First-principles data

Crystal  Case  Functional  Remark  E_B(Zn 2p3/2) (adsorbate-free surface E_vac = 0, calibrated to one experimental line) [eV]
fluorinated wurtzite ZnO(10-10), with 11.9 F per nm²  surface Zn atom (bonded to O and 2 F, and to Cl of the adsorbate; 0.2 Å below the adsorbate-free surface's top heavy atom) beside intact adsorbed SiMe3Cl, coverage 0.75 per nm²  r²SCAN ΔSCF on r²SCAN+rVV10 geometries  its lab check passed, but had no case like this; the surface is metastable, as it has a lower form; its calibration, in a metal, may not carry over; at best metastable, as a reacted form is lower; a bond of the surface opens  1028.69